First-principles data

β-Si3N4(0001) with 6.0 NH2 and 6.0 NH per nm², etch step (*N)2SiF2 + HF(g) + H2O(g) → (*N)SiF3 + *NH + H2O(g) (HF breaking the Si-N back bond, with H2O as the proton's relay; once the site has reacted with 1 HF; the site also has a dative bond to *NH2), 1.50 nm² cell
functional: r²SCAN+rVV10
Si-F distance of the newly formed bond in the product: 1.68 Å
N-H distance of the newly formed bond in the product: 1.01 Å

Si(100) 2×1 with both atoms of every dimer bearing one Br, etch step (*Si)2SiBr2 + F(g) → (*Si)SiBr2F + *Si• (F• breaking the Si-Si back bond; once the site has reacted with 1 Br2), in-plane supercell area: 1.18 nm2
functional: r²SCAN+rVV10
remark: includes the strain of a crowded layer; one ligand starts as a bridge to another atom; other bonds change too
Si-F distance of the newly formed bond in the product: 1.62 Å